Calculated properties

Within r²SCAN on r²SCAN+rVV10 geometries, a C atom (in C4H12NSi; bonded to 3 H and C; one of 2 alike) of the adsorbed product of the step SiH2(NEt2)2 → SiH2(NEt2)* + NEt2* on bare monoclinic HfO2(-111) (coverage 0.76 per nm²) (remark: the product may have lower forms) is found to have a Bader charge on C in the ground state of 0.01 e, a final-state partial charge on C from Bader analysis, including the charge of the core hole of -1.11 e, a screening electrons gained by the adsorbate with the core hole (Bader count, which overstates charge transfer) of 0.13 and an initial-state C 1s CLS range over like atoms (max − min) of 0.07 eV.